DFT results

Calculations on mobile holes (h⁺) in orthorhombic HfNiSi (space group Pnma) with HSE06 + SOC yield a largest ratio of power factor to scattering time at 300 K of 5.4 ×10¹⁰ W/(m K² s), a largest ratio of power factor to scattering time at 600 K of 10 ×10¹⁰ W/(m K² s) and a largest ratio of power factor to scattering time at 900 K of 9.9 ×10¹⁰ W/(m K² s).
With HSE06 + SOC, we obtain for electrons as charge carriers in orthorhombic Ag₂GeSe₄Sr (space group I222) a peak relaxation-time-normalized power factor at 300 K with S at least 100 μV K⁻¹ in absolute value of 4.4 ×10¹⁰ W/(m K² s), a peak relaxation-time-normalized power factor at 600 K with S at least 100 μV K⁻¹ in absolute value of 13 ×10¹⁰ W/(m K² s) and a peak relaxation-time-normalized power factor at 900 K with S at least 100 μV K⁻¹ in absolute value of 38 ×10¹⁰ W/(m K² s).
Calculations on mobile holes (h⁺) in rhombohedral BaBiO₃ with r2SCAN + SOC (remark: The undoped crystal's own electrons and holes change the coefficient by 10 μV/K or more up to 10¹⁸ per cm³ at 300 K, up to 10²⁰ at 600 K and up to 10²⁰ at 900 K, and the second set's often at heavier doping and lower temperature too. Those values, of which some even have their sign reversed, hang on the gap, and on giving electrons and holes the same relaxation time. r2SCAN usually makes a gap too narrow. HSE06 gives these bands a gap of 0.67 eV) yield a largest ratio of power factor to scattering time at 300 K of 39 ×10¹⁰ W/(m K² s), a largest ratio of power factor to scattering time at 600 K of 63 ×10¹⁰ W/(m K² s) and a largest ratio of power factor to scattering time at 900 K of 79 ×10¹⁰ W/(m K² s).
Calculations on electrons in wurtzite GaAs (space group P63mc) with HSE06 + SOC yield a peak relaxation-time-normalized power factor at 300 K with S at least 100 μV K⁻¹ in absolute value of 3.4 ×10¹⁰ W/(m K² s) and a peak relaxation-time-normalized power factor at 600 K with S at least 100 μV K⁻¹ in absolute value of 61 ×10¹⁰ W/(m K² s).
Calculations on electrons in Zn4V2O9 (space group P21) with HSE06 yield a largest ratio of power factor to scattering time at 300 K of 5.5 ×10¹⁰ W/(m K² s), a largest ratio of power factor to scattering time at 600 K of 6.9 ×10¹⁰ W/(m K² s) and a largest ratio of power factor to scattering time at 900 K of 6.9 ×10¹⁰ W/(m K² s).
With HSE06 + SOC, we obtain for electrons in BiSbTe3 (space group P21/m) a largest ratio of power factor to scattering time at 300 K of 7.9 ×10¹⁰ W/(m K² s), a largest ratio of power factor to scattering time at 600 K of 16 ×10¹⁰ W/(m K² s) and a largest ratio of power factor to scattering time at 900 K of 20 ×10¹⁰ W/(m K² s).
Calculations on electrons as charge carriers in monoclinic Ag₂BaGeS₃Se (space group Cm) with HSE06 + SOC yield a peak relaxation-time-normalized power factor at 600 K with S at least 100 μV K⁻¹ in absolute value of 5.5 ×10¹⁰ W/(m K² s) and a peak relaxation-time-normalized power factor at 900 K with S at least 100 μV K⁻¹ in absolute value of 11 ×10¹⁰ W/(m K² s).
Calculations on electrons as charge carriers in rhombohedral InS₂Sc (space group R3̄m) with r2SCAN + SOC (remark: The undoped crystal's own electrons and holes change the coefficient by 10 μV/K or more up to 10¹⁸ per cm³ at 600 K and up to 10¹⁹ at 900 K, and the second set's often at heavier doping and lower temperature too. Those values, of which some even have their sign reversed, hang on the gap, and on giving electrons and holes the same relaxation time. r2SCAN usually makes a gap too narrow. HSE06 gives these bands a gap of 0.82 eV) yield a peak relaxation-time-normalized power factor at 300 K with S at least 100 μV K⁻¹ in absolute value of 13 ×10¹⁰ W/(m K² s).
With r2SCAN + SOC, we obtain for electrons as charge carriers in monoclinic In₂S₅ (space group Cc) a largest ratio of power factor to scattering time at 300 K of 2.3 ×10¹⁰ W/(m K² s), a largest ratio of power factor to scattering time at 600 K of 6.1 ×10¹⁰ W/(m K² s) and a largest ratio of power factor to scattering time at 900 K of 11 ×10¹⁰ W/(m K² s).
With r2SCAN + SOC, we obtain for mobile holes (h⁺) in monoclinic SnH₅C₂PO₃ (space group Cc) a largest ratio of power factor to scattering time at 300 K of 14 ×10¹⁰ W/(m K² s), a largest ratio of power factor to scattering time at 600 K of 18 ×10¹⁰ W/(m K² s) and a largest ratio of power factor to scattering time at 900 K of 20 ×10¹⁰ W/(m K² s).
Calculations on mobile holes (h⁺) in orthorhombic Al₂Ca₅P₆ (space group Pbam) with r2SCAN + SOC (remark: The undoped crystal's own electrons and holes change the coefficient by 10 μV/K or more up to 10¹⁹ per cm³ at 900 K, and the second set's often at heavier doping and lower temperature too. Those values hang on the gap, and on giving electrons and holes the same relaxation time. r2SCAN usually makes a gap too narrow. HSE06 gives these bands a gap of 1.19 eV) yield a largest ratio of power factor to scattering time at 300 K of 15 ×10¹⁰ W/(m K² s), a largest ratio of power factor to scattering time at 600 K of 23 ×10¹⁰ W/(m K² s) and a largest ratio of power factor to scattering time at 900 K of 27 ×10¹⁰ W/(m K² s).
Calculations on electrons in ScAgSn (space group P-62m) with HSE06 + SOC yield a largest ratio of power factor to scattering time at 300 K of 1.4 ×10¹⁰ W/(m K² s), a largest ratio of power factor to scattering time at 600 K of 1.5 ×10¹⁰ W/(m K² s) and a largest ratio of power factor to scattering time at 900 K of 2.0 ×10¹⁰ W/(m K² s).
Calculations on holes in cubic perovskite CsCdF3 (space group Pm-3m) with HSE06 + SOC yield a largest ratio of power factor to scattering time at 300 K of 34 ×10¹⁰ W/(m K² s), a largest ratio of power factor to scattering time at 600 K of 62 ×10¹⁰ W/(m K² s) and a largest ratio of power factor to scattering time at 900 K of 86 ×10¹⁰ W/(m K² s).
With r2SCAN + SOC, we obtain for electrons as charge carriers in orthorhombic CaS₄Y₂ (space group Pnma) a largest ratio of power factor to scattering time at 300 K of 3.8 ×10¹⁰ W/(m K² s), a largest ratio of power factor to scattering time at 600 K of 10 ×10¹⁰ W/(m K² s) and a largest ratio of power factor to scattering time at 900 K of 17 ×10¹⁰ W/(m K² s).
Calculations on electrons as charge carriers in cubic C₃O₉Sc₂ (space group I2₁3) with r2SCAN + SOC (remark: The electrons are so heavy that they may hop rather than move in bands, which the calculation assumes) yield a largest ratio of power factor to scattering time at 300 K of 8.0 ×10¹⁰ W/(m K² s), a largest ratio of power factor to scattering time at 600 K of 8.0 ×10¹⁰ W/(m K² s) and a largest ratio of power factor to scattering time at 900 K of 7.5 ×10¹⁰ W/(m K² s).
Calculations on electrons as charge carriers in trigonal Al₂Si₂Sr (space group P3̄m1) with HSE06 + SOC yield a peak relaxation-time-normalized power factor at 600 K with S at least 100 μV K⁻¹ in absolute value of 35 ×10¹⁰ W/(m K² s) and a peak relaxation-time-normalized power factor at 900 K with S at least 100 μV K⁻¹ in absolute value of 64 ×10¹⁰ W/(m K² s).
With HSE06 + SOC, we obtain for electrons as charge carriers in post-perovskite CaO₃Sn a largest ratio of power factor to scattering time at 300 K of 2.5 ×10¹⁰ W/(m K² s), a largest ratio of power factor to scattering time at 600 K of 6.8 ×10¹⁰ W/(m K² s) and a largest ratio of power factor to scattering time at 900 K of 12 ×10¹⁰ W/(m K² s).
With HSE06 + SOC, we obtain for electrons as charge carriers in tetragonal BeSb₂Si (space group I4̄2d) a largest ratio of power factor to scattering time at 300 K of 5.9 ×10¹⁰ W/(m K² s), a largest ratio of power factor to scattering time at 600 K of 25 ×10¹⁰ W/(m K² s) and a largest ratio of power factor to scattering time at 900 K of 57 ×10¹⁰ W/(m K² s).
With r2SCAN + SOC, we obtain for mobile holes (h⁺) in tetragonal Ga₂GeMgN₄ (space group I4̄2m) a largest ratio of power factor to scattering time at 300 K of 27 ×10¹⁰ W/(m K² s), a largest ratio of power factor to scattering time at 600 K of 68 ×10¹⁰ W/(m K² s) and a largest ratio of power factor to scattering time at 900 K of 95 ×10¹⁰ W/(m K² s).
With r2SCAN + SOC, we obtain for mobile holes (h⁺) in monoclinic Mo₂O₇Zn (space group P2₁) a largest ratio of power factor to scattering time at 300 K of 8.2 ×10¹⁰ W/(m K² s), a largest ratio of power factor to scattering time at 600 K of 8.8 ×10¹⁰ W/(m K² s) and a largest ratio of power factor to scattering time at 900 K of 7.5 ×10¹⁰ W/(m K² s).
With r2SCAN + SOC, we obtain for electrons in InGa3O6 (space group Cm) a largest ratio of power factor to scattering time at 300 K of 2.1 ×10¹⁰ W/(m K² s), a largest ratio of power factor to scattering time at 600 K of 5.7 ×10¹⁰ W/(m K² s) and a largest ratio of power factor to scattering time at 900 K of 10 ×10¹⁰ W/(m K² s).
With HSE06 + SOC, we obtain for mobile holes (h⁺) in trigonal Ga₃Ge₂O₁₄Sr₃Ta (space group P321) a largest ratio of power factor to scattering time at 300 K of 14 ×10¹⁰ W/(m K² s), a largest ratio of power factor to scattering time at 600 K of 14 ×10¹⁰ W/(m K² s) and a largest ratio of power factor to scattering time at 900 K of 13 ×10¹⁰ W/(m K² s).
Calculations on mobile holes (h⁺) in orthorhombic CdPSbSn (space group I2₁2₁2₁) with r2SCAN + SOC (remark: The undoped crystal's own electrons and holes change the coefficient by 10 μV/K or more up to 10¹⁸ per cm³ at 300 K, up to 10¹⁹ at 600 K and up to 10²⁰ at 900 K, and the second set's often at heavier doping and lower temperature too. Those values, of which some even have their sign reversed, hang on the gap, and on giving electrons and holes the same relaxation time. r2SCAN usually makes a gap too narrow. HSE06 gives these bands a gap of 0.28 eV) yield a peak relaxation-time-normalized power factor at 300 K with S at least 100 μV K⁻¹ in absolute value of 4.5 ×10¹⁰ W/(m K² s) and a peak relaxation-time-normalized power factor at 600 K with S at least 100 μV K⁻¹ in absolute value of 19 ×10¹⁰ W/(m K² s).
Calculations on mobile holes (h⁺) in hexagonal GaOPSr (space group P6₃mc) with r2SCAN + SOC yield a largest ratio of power factor to scattering time at 300 K of 10 ×10¹⁰ W/(m K² s), a largest ratio of power factor to scattering time at 600 K of 29 ×10¹⁰ W/(m K² s) and a largest ratio of power factor to scattering time at 900 K of 47 ×10¹⁰ W/(m K² s).